Crystal & Symmetry & System & Method & Remark & Electron effective mass [m_e] \\
\hline
orthorhombic K$_8$Au$_4$P$_2$BiSb & Imm2 & - & DFT-PBEsol & - & 0.32 \\
triclinic Ge$_6$TeSe$_3$S$_2$ & P1 & - & rev-vdW-DF2 & doubtful & 0.28 \\
triclinic ZnAl$_2$SeTe$_3$ & P1 & - & DFT-HSE06 & - & 0.22 \\
monoclinic YAgSnTe$_3$ & P2$_1$/m & - & DFT-r2SCAN & doubtful & 0.33 \\
tetragonal Sr$_5$Bi$_2$O$_2$ & P4/mmm & - & DFT-PBEsol & - & 0.16 \\
monoclinic Bi$_2$Sb$_2$S$_3$Te$_3$ & Pm & free-standing 2D crystal, 1 layer & HSE06+D3(BJ) & - & 0.16 \\
orthorhombic Hg$_2$GeTe$_4$ & Fmm2 & - & DFT-HSE06 & - & 0.11 \\
monoclinic RbSc$_5$Se$_8$ & C2/m & - & DFT-PBEsol & doubtful & 0.73 \\